DFT results

dried amorphous SiO2, with strained, exposed Si and 1.4 free OH per nm², reaction O-H* + PH3 → O-PH2* + H2, 1.45 nm² cell, gas at 10 Pa by transition-state theory on HSE06-D3(BJ)//r2SCAN+rVV10 (remark: r2SCAN+rVV10 missed its lab check on sticking probabilities; one patch of a glass that a learned potential made; other bonds change too; the slab has a lower form; with estimated vibrations) -> log10(k/s⁻¹) from the adsorbed state at 250 °C -20.0
surface reaction CH$_{2}$CHC(O)CHCCHC_ads → CHCHC(O)CHCCHC_ads + H_ads on single-crystal Ru(0001) by RPBE//rev-vdW-DF2 -> reaction barrier measured from the adsorbed reactant 0.46 eV
V_O defect in amorphous InGaZnO$_{4}$, site average, E$_{F}$ at the conduction-band edge, referenced to ½O$_{2}$ by HISS (remark: a learned potential made the glass; not checked against measurements) -> formation energy of the defect in the +2 charge state 4.30 eV
HfO$_{2}$(-111) (monoclinic, fluorinated surface, 18.3 F/nm²), reaction Hf* + 4 F* + 3 Sn(acac)2(g) → Hf vacancy + HfF(acac)3(g) + 3 SnF(acac)(g) at a top Hf atom (originally bonded to already come out onto the surface, 6.3 Å from its site, and has 6 F), rebuilt surface geometry, in-plane cell area 1.31 nm² by HSE06-D3(BJ)//r2SCAN+rVV10 (remark: r2SCAN+rVV10 missed its lab check on which materials etch; the surface has many rebuilt forms, and lower ones may exist; the surface is metastable, as it has a lower form) -> energy change of the overall reaction per etched atom 1.71 eV
an isolated pair of neutral He and Sc atoms, lowest electronic state found, the interaction energy over the bare nuclei's repulsion by scalar-relativistic r2SCAN (remark: not checked against measurements) -> screening function at an interatomic distance of 1.2 Å 0.0140, screening function at an interatomic distance of 1.3 Å 0.0100, screening function at an interatomic distance of 1.4 Å 0.00716, screening function at an interatomic distance of 1.5 Å 0.00517, screening function at an interatomic distance of 1.6 Å 0.00381, screening function at an interatomic distance of 1.8 Å 0.00231
the aqueous reaction H2SO4 + Al(OH)2(NHAl(OH)2(H2O))(H2O) → S(O)2(OH)(OAl(OH)2(H2O)) + Al(OH)2(NH2)(H2O), undissociated molecules at 1 mol/L in pure water, no explicit solvent by r2SCAN-D4/SMD//B3LYP-D4 (remark: checked against only a few measurements) -> free energy of reaction ΔG$_{r}$ (T = 25 °C) -85.4 kJ/mol
Si(100)-(2×1) with two H per dimer, one on each dimer atom, reaction Si-H* + AcOH → Si-OAc* + H2 (AcOH = acetic acid), 1.18 nm² supercell, gas pressure 10 Pa by transition-state theory on HSE06-D3(BJ)//r2SCAN+rVV10 (remark: r2SCAN+rVV10 missed its lab check on sticking probabilities) -> log₁₀ of the net reaction rate per surface site (s⁻¹) at 150 °C, side reactions ignored -9.1, log₁₀ of the net reaction rate per surface site (s⁻¹) at 250 °C, side reactions ignored -7.3, log₁₀ of the net reaction rate per surface site (s⁻¹) at 350 °C, side reactions ignored -6.1, log₁₀ of the net reaction rate per surface site (s⁻¹) at 450 °C, side reactions ignored -5.2
amorphous In-Ga oxide (In:Ga = 3:1), In atom (bonded to 5 O; to 6 O without the defect; 2.29 Å from the defect) at an O vacancy (charge +2; the missing O was bonded to 4 In; nearest metals In at 2.3 Å, In at 2.3 Å, In at 2.5 Å, In at 3.0 Å and In at 3.2 Å) by HSE06 on r2SCAN geometries (remark: such values missed their lab check, which had only other elements; a learned potential made the glass; includes a lasting rearrangement of the glass) -> ¹¹⁵In nuclear quadrupole coupling constant (C_Q) 166 MHz
the gas-phase abstraction SiH3CH3 + OH → SiH2CH3 + H2O by CCSD(T)//ωB97X-D3(BJ) -> enthalpy change of the reaction at 298 K -106.8 kJ/mol
initially bare a-Al$_{2}$O$_{3}$ with 14.4 HCl adsorbed per nm², A = 1.11 nm² per surface cell by r2SCAN+rVV10 (remark: a rebuilt layer, which a real surface needn't reach; one patch of a glass that a learned potential made) -> vacuum level offset between the modified and unmodified surfaces (modified minus unmodified), referenced to the bulk-like region of the slab 0.39 eV
interstitial H near the interfaces of the HfO$_{2}$/SiO$_{2}$ stack on Si(110), 0.1 Å into the amorphous SiO2 from interface 3, the second interface of SiO2 with HfO2, bonded to 1 O at charge +1, bonded to 2 Hf at charge -1 by r²SCAN (remark: one site in one model; the same calculation in HSE06 missed its lab check) -> Fermi energy relative to the Si VBM at which charge states +1 and -1 are equally stable 0.74 eV
hydroxylated wurtzite ZnO(0001) with a bridging OH density of 5.6 × 10¹⁴ cm⁻², surface Zn atom (bonded to 3 O, and to O of the adsorbate; 1.4 Å below the adsorbate-free surface's top heavy atom) beside the adsorbed product of the step OH* + CF3COOH → O2CCF3* + H2O, adsorbate coverage of 0.92 per nm² by PBEsol ΔSCF on r2SCAN+rVV10 geometries (remark: its lab check passed, but had no case like this; the slab has an unscreened polarization field; the slab's own field lowers the top's lines by roughly 0.2 eV against the substrate's; its calibration, in a metal, may not carry over; the product may have lower forms) -> binding energy E$_{b}$ of the zinc 2p3/2 level with respect to the vacuum level of the surface without adsorbates (calibrated to one measured line) 1024.22 eV
In-Ga-Zn oxide (amorphous, 1:3:2 metal atomic ratio), In atom (neighbours O at 2.12, 2.19, 2.26 and 2.39 Å; H at 2.16 Å; nearest metal Ga at 2.95 Å; 2.16 Å from the defect) with the most spin in its sphere at an O vacancy holding one H (charge 0; as H on metal; the missing O was bonded to 1 In, 1 Ga and 1 Zn; nearest metals Zn at 1.9 Å, In at 2.2 Å, Ga at 2.9 Å, Zn at 3.3 Å and Zn at 3.7 Å) by r²SCAN (remark: not checked against measurements; a learned potential made the glass; this method's Ga and In couplings were 30 to 70% too small in two measured radicals; the isotropic part lacks core polarization; this form is never the stable one in HSE06) -> A$_{iso}$(¹¹⁵In) 2694 MHz, ¹¹⁵In A-tensor principal value (smallest by absolute value) 2619 MHz, intermediate-magnitude principal value of the ¹¹⁵In hyperfine tensor 2619 MHz, ¹¹⁵In A-tensor principal value (largest by absolute value) 2844 MHz
an In dangling bond (backed by two P and one O) near the interface of Al2O3 on In-terminated InP(001), 0.4 Å into the InP from interface 2, the lower cation-terminated (001) face of InP against Al2O3, total charge 0, reaction: In• + H2O → In-OH + H by HISS (remark: one path at one site in one model; the released atom ends up bonded, not free; the products have a lower arrangement; not checked against measurements) -> reverse energy barrier 0.50 eV
vacancy-compensated Y-doped Hf$_{0.5}$Zr$_{0.5}$O$_{2}$ (monoclinic, P21/c) with 6.25% Y on cation sites and 1.56% vacancies on O sites, coherent with the (001) plane of the polar phase at +2% biaxial strain, in its own most stable orientation, one SQS supercell (Hf$_{15}$Zr$_{15}$Y$_{2}$O$_{63}$) by HSE06 on r2SCAN+rVV10 geometries (remark: not checked against measurements) -> energy relative to the polar orthorhombic Pca2_1 film -88.4 meV per formula unit
3C-SiC:B (F-43m, [B] = 1.5×10²¹ cm⁻³, 3.12% of C sites), periodic dopants in charge state q = 0, undoped lattice parameters from r2SCAN, w/o SOC by TASK on r2SCAN geometries (remark: not checked against measurements; its carriers are neither clearly free nor bound) -> band velocity relative to the undoped band's (corrected for the array's band folding, valence band, at the level that one hole per dopant would reach) 0.97, unfolded valence-band spectral weight retained at the filling level for one hole per dopant atom 62 %, share of the band on B (valence band, at the level that one hole per dopant would reach) 15 %, share of the band on the replaced atom before doping (valence band, at the level that one hole per dopant would reach) 2.3 %
titanium(III) nitride (TiN) (Fm-3m), under uniaxial compression along [100], all other stress components relaxed by GGA-PBEsol (remark: past the first instability in r2SCAN) -> σ$_{true}$ (compression positive) at compressive strain ε = 26% 525.9 GPa, σ$_{true}$ (compression positive) at compressive strain ε = 28% 559.9 GPa, σ$_{true}$ (compression positive) at compressive strain ε = 30% 576.5 GPa
wurtzite GaN (P63mc), interstitial N next to interstitial N, in its lowest form at each charge by DD-r2SCAN (remark: not checked against measurements) -> (+2/+1) CTL above the VBM 1.91 eV, ∂(ε(+2/+1) − E$_{VBM}$)/∂P -8 meV/GPa, linear pressure coefficient of E$_{CBM}$ − ε(+2/+1) 45 meV/GPa
[Fe(C$_{2}$H$_{6}$O$_{7}$P$_{2}$)(OH)(H$_{2}$O)$_{3}$]⁰(aq), octahedral, sextet, ligand bound by 2 phosphoryl O, protonated at alcohol O and phosphoryl O ×2; ligand, in any protonation state: 1-hydroxyethane-1,1-diphosphonate by ωB97M-V/SMD//B3LYP-D4 with no outer waters -> lowest Wiberg bond order from Fe to the ligand's phosphoryl O 0.22, highest Wiberg bond order from Fe to the ligand's phosphoryl O 0.35, Wiberg index W_Fe–OH 0.63, lowest Wiberg index between iron and an aqua ligand 0.18, largest Fe–water Wiberg bond order 0.20
the Al vacancy on Al/Au-terminated fluorite AuAl2(110), ideal cut by r²SCAN (remark: this method missed its lab check on pure metals' adatoms; this ideal face wouldn't be stable in equilibrium) -> migration barrier along [-110] 0.49 eV, activation energy Q for [-110] diffusion, formation plus migration, at exact stoichiometry and 300 °C 1.11 eV, migration energy barrier transverse to [-110] 0.49 eV, Q$_{⊥}$ (E$_{f}$ + E$_{m}$) for diffusion perpendicular to [-110], stoichiometric crystal at 300 °C 1.11 eV
the reaction MoO2Cl2* → MoOCl2* + O* on Si-terminated tetragonal MoSi2(112) precovered with 16.9 Si per nm², 1.24 nm² cell by rev-vdW-DF2 (remark: this method missed its lab check on clean surfaces' barriers; the surface itself rearranges; the layer rearranges into a lower form than its reference; the layer has a lower arrangement that the search missed; the saddle has no imaginary mode on a rigid slab; counts from the reactant's rearranged layer; the top may be too high, as its layer is in a higher form than the reactant's; the saddle is mainly another motion than the bond's breaking; further bonds break past the saddle) -> reaction barrier measured from the adsorbed reactant 0.13 eV
Si vacancy on the Si-terminated (011) surface of MnP-type IrSi, bulk-truncated surface, most stable termination by PBEsol + transition-state theory with r2SCAN vibrations (remark: the same calculation in r2SCAN missed its lab check on pure metals' adatoms; the perfect crystal would probably distort at 0 K; a lower path may exist; the crystal distorts easily, so it may depend on the cell) -> log10 of the defect diffusivity along [100] in cm²/s at 300 °C -24.2
In-Ga-Zn oxide (amorphous, 4:2:3 metal atomic ratio), Ga atom (bonded to 5 O at 1.88 to 2.04 Å), defect-free quenched configuration #4 by r2SCAN with semicore states (remark: such values missed their lab check; a learned potential made the glass) -> C_Q (e²qQ/h) of ⁷¹Ga 11.0 MHz
indium gallium oxide (amorphous, 1 In per 1 Ga), O atom (bonded to 2 In and 1 Ga; to 3 In and 1 Ga without the defect; 2.76 Å from the defect) at an O vacancy (charge 0; the missing O was bonded to 2 In and 1 Ga; nearest metals In at 1.6 Å, In at 1.8 Å, Ga at 2.2 Å, Ga at 3.6 Å and Ga at 3.7 Å) by r²SCAN (remark: not checked against measurements; a learned potential made the glass; with the core hole its sign may differ) -> O 1s XPS binding energy shift (initial-state approximation) referenced to the mean of all O sites in the defect-free film -0.27 eV, initial-state ΔBE(O 1s) vs. the same atom without the defect -0.25 eV
wurtzite GaN with In on 16.7% of the cation sites, (0001) film at 0% biaxial strain, one quasi-random Ga40In8N48 cell, single domain by DFT-LDA (remark: the same calculation in r2SCAN+rVV10 missed its lab check) -> substrate-clamped piezoelectric constant d$_{33}$,f in the out-of-plane direction 2.45 pm/V
chlorine-modified amorphous HfO$_{2}$ in which 3.3 out of 6.7 OH per nm² have been substituted by Cl, A = 1.20 nm² per surface cell by r2SCAN+rVV10 (remark: a rebuilt layer, which a real surface needn't reach; one patch of a glass that a learned potential made) -> average Bader charge, before surface modification, on surface Hf atoms that receive 1 added Cl 2.71 e, average Bader charge on surface Hf atoms with 1 added Cl, after surface modification 2.68 e, mean Hf–O back-bond length before modification, for back bonds that stay intact, surface Hf bonded to 1 of the added Cl 2.148 angstrom, mean Hf–O back-bond length after modification, intact back bonds of surface Hf bonded to 1 added Cl 2.164 angstrom
wurtzite indium mononitride, Mo interstitial by r²SCAN (remark: the spin is unsure; a lower state may be missing; the guest may have taken a host atom's site) -> number of unpaired electrons (q = +6) 0.0
missing O atom near the interface of amorphous HfO$_{2}$ with amorphous InGa$_{3}$Zn$_{2}$O$_{8}$, 0.2 Å into the amorphous HfO2 from interface 1, total charge 0, reaction: the O vacancy + H2 → 2 H on its cations by RPBE (remark: one path at one site in one model; not checked against measurements) -> transition-state energy, E$_{TS}$, with the bare neutral site and H$_{2}$ in the gas phase as the energy zero 1.81 eV
clean Mo(110), reaction Mo(NtBu)2(NMe2)2 → Mo(NtBu)2(NMe2)* + NMe2* (Mo(NtBu)2(NMe2)2 = bis(tert-butylimido)bis(dimethylamido)molybdenum) at a full inhibitor layer of ethanol (bound by EtOH → C2H5O* + ½ H2; 5.9 per nm²), less one molecule per cell,, 1.54 nm² supercell, gas pressure 10 Pa by transition-state theory on r2SCAN+rVV10 (remark: not checked against measurements; a lower path may exist; from a constrained structure, not a true saddle; the inhibitors move aside, over an unknown barrier; the reference layer relaxed to a lower form; with estimated vibrations) -> E$_{a}$(from adsorbed state, 250 °C) in the Arrhenius rate law 2.07 eV, log10(ν / s⁻¹) of the reaction out of the adsorbed state at 250 °C 8.5, log10(k/s⁻¹) from the adsorbed state at 250 °C -11.5, log₁₀ of the forward reaction rate per surface site (s⁻¹) at 250 °C, back reaction ignored -20.8
metallic silver (Ag) (Fm-3m), free-standing (110) slab, 0.44 nm thick,, 3 monolayers by RPBE on rescaled r2SCAN geometries (remark: this method missed its lab check on elements' work functions) -> WF 4.11 eV
neutral O atom interacting with a neutral Cu atom in vacuum, lowest electronic state found, relative to the separated-atom limit by scalar-relativistic PBE0 (remark: not checked against measurements) -> interaction potential at an internuclear distance of 0.125 Å 11083.4 eV, interaction potential at an internuclear distance of 0.15 Å 7987.2 eV, interaction potential at an internuclear distance of 0.2 Å 4519.7 eV, interaction potential at an internuclear distance of 0.25 Å 2809.2 eV, interaction potential at an internuclear distance of 0.3 Å 1880.3 eV, interaction potential at an internuclear distance of 0.35 Å 1309.9 eV
the reaction TiI4* + AlH2* → AlH2I* + TiI3* on Al-terminated Al3Ti(110) by rev-vdW-DF2 (remark: this method puts whole depositions too far uphill) -> reaction energy E$_{rxn}$, non-interacting separate adsorbates -0.28 eV